- amorphous InGaZnO4 cooled from the melt at 270 K/ps, In atom (bonded to 5 O at 2.10 to 2.20 Å), quenched structure 1, no defects: r²SCAN (remark: such values missed their lab check, which had only other elements; a learned potential made the glass) ¹¹⁵In NMR quadrupolar coupling parameter C_Q 235 MHz, ηQ 0.29